{"compound": "bare Si(100), with buckled dimers (p(2×2))", "system": "surface Si atom (bonded to 2 Si, and to O of the adsorbate; 0.3 Å below the adsorbate-free surface's top heavy atom; one of 2 alike) beside reacted RuO4 (inserted into a surface Si-Si bond), coverage 0.85 per nm²", "method": "PBEsol ΔSCF on r2SCAN+rVV10 geometries", "remark": "its lab check passed, but had no case like this; other products may be lower", "core-level Si 2p3/2 binding energy (from the vacuum level of the adsorbate-free surface, calibrated to one measured line) [eV]": 105.01, "core-level Si 2p3/2 binding-energy shift (relative to the substrate's own line) [eV]": 0.67}
{"compound": "adsorbate-free (100) surface of Si0.5Ge0.5 with p(2×2)-ordered tilted dimers", "system": "Si atom (bonded to 3 C and N; one of 2 alike) of intact adsorbed SiMe3(NHSiMe3), coverage 0.82 per nm²", "method": "HSE06 ΔSCF on r2SCAN+rVV10 geometries", "remark": "its lab check passed, but had no case like this; one random arrangement of the alloy", "core-level Si 2p3/2 binding energy (from the vacuum level of the adsorbate-free surface, calibrated to one measured line) [eV]": 106.52, "core-level Si 2p3/2 binding-energy shift (relative to the substrate's own line) [eV]": 2.30}
{"compound": "amorphous SiO2 bearing 4.1 OH groups per square nanometer", "system": "Si atom (in a molecule with no bond to the surface; bonded to O and 3 C) of intact adsorbed SiMe3(OH), coverage 0.69 per nm²", "method": "PBEsol ΔSCF on r2SCAN+rVV10 geometries", "remark": "its lab check passed, but had no case like this; one small patch, and a learned potential made the glass; the surface is metastable, as it has a lower form", "core-level Si 2p3/2 binding energy (from the vacuum level of the adsorbate-free surface, calibrated to one measured line) [eV]": 106.12, "core-level Si 2p3/2 binding-energy shift (relative to the substrate's own line) [eV]": -2.47}
{"compound": "hydroxylated bixbyite In2O3(111) substrate with 3.4 × 10¹⁴ bridging OH groups/cm²", "system": "Si atom (in Cl5Si2; bonded to 3 Cl and Si) of the adsorbed product of the step O-H* + Si2Cl6 → O-Si(SiCl3)Cl2* + HCl (SiCl3 = trichlorosilyl), coverage 0.56 per nm²", "method": "r2SCAN ΔSCF on r2SCAN+rVV10 geometries", "remark": "its lab check passed, but had no case like this; the product may have lower forms", "core-level Si 2p3/2 binding energy (from the vacuum level of the adsorbate-free surface, calibrated to one measured line) [eV]": 106.87}
{"compound": "clean Pt(111)", "system": "Si atom (in SiH3; bonded to 3 H, and to Pt of the surface) of the adsorbed product of the step SiH4 → SiH3* + H*, coverage 0.94 per nm²", "method": "RPBE ΔSCF on r2SCAN+rVV10 geometries", "remark": "its lab check passed, but had no case like this; the program warned about the relaxation's electronic state; the product may have lower forms", "core-level Si 2p3/2 binding energy (from the Fermi level, calibrated to one measured line) [eV]": 99.08}
{"compound": "NH2/NH-terminated a-Si3N4 (4.3 NH2 nm⁻², 4.3 NH nm⁻²)", "system": "Si atom (in a molecule with no bond to the surface; bonded to 2 N and 2 C) of intact adsorbed SiMe2(NMe2)2, coverage 0.86 per nm²", "method": "r2SCAN ΔSCF on r2SCAN+rVV10 geometries", "remark": "its lab check passed, but had no case like this; one small patch, and a learned potential made the glass; the surface is metastable, as it has a lower form", "core-level Si 2p3/2 binding energy (from the vacuum level of the adsorbate-free surface, calibrated to one measured line) [eV]": 105.37, "core-level Si 2p3/2 binding-energy shift (relative to the substrate's own line) [eV]": 0.13, "initial-state part of the Si 2p3/2 shift (relative to the substrate's own line) [eV]": -0.39, "final-state (screening) part of the Si 2p3/2 shift (relative to the substrate's own line) [eV]": 0.52}
{"compound": "bare (101) surface of anatase TiO2", "system": "Si atom (in Cl2HSi; bonded to H and 2 Cl, and to O of the surface) of reacted SiHCl3 (split into Cl2HSi (on O and Ti) and Cl (on Ti)), coverage 0.86 per nm²", "method": "r2SCAN ΔSCF on r2SCAN+rVV10 geometries", "remark": "its lab check passed, but had no case like this; other products may be lower", "core-level Si 2p3/2 binding energy (from the vacuum level of the adsorbate-free surface, calibrated to one measured line) [eV]": 108.20}
{"compound": "clean C54-TiSi2(001)", "system": "surface Si atom (bonded to 2 Si and 3 Ti, and to O and C of the adsorbate; level with the adsorbate-free surface's top heavy atom; one of 2 alike) beside intact adsorbed Mo(CO)6, coverage 0.64 per nm²", "method": "PBEsol ΔSCF on r2SCAN+rVV10 geometries", "remark": "its lab check passed, but had no case like this; the thin slab distorts; the surface is metastable, as it has a lower form; at best metastable, as a reacted form is lower", "core-level Si 2p3/2 binding energy (from the Fermi level, calibrated to one measured line) [eV]": 100.29, "core-level Si 2p3/2 binding-energy shift (relative to the substrate's own line) [eV]": 1.13}